compound, symmetry, case, functional, result
Ti3MoN2(010) surface, "Imm2, no. 44", 6.2 Å thick film, optB88-vdW, density of states within about 0.2 eV of the Fermi level 0.909 states/eV per atom
WSiC2, "P3m1, no. 156", -, PBEsol, density of states within about 0.2 eV of the Fermi level 0.271 states/eV per atom; mean Fermi velocity 4.603 10⁵ m/s
MnCoSb4(110) surface, "P2/m, no. 10", 5.7 Å thick film, PBE, density of states within about 0.2 eV of the Fermi level 0.429 states/eV per atom; spin polarisation near the Fermi level -25.91 %; largest spin moment on one atom 0.467 μB
TiGeSi(110) surface, "F222, no. 22", 6.3 Å thick film, PBE, density of states within about 0.2 eV of the Fermi level 0.504 states/eV per atom